Calculated properties

When the orthorhombic ordered Hg0.4Zn0.6S0.4Te0.6(010) surface (space group Imm2) (4.2 Å film) is calculated with GGA-PBEsol, the electron affinity is 3.70 eV. When Co substituting for Pd in Y3Pd2Zn (space group P4/mmm) (1 in 8) is calculated with r2SCAN+rVV10, the substitution energy is 1.94 eV.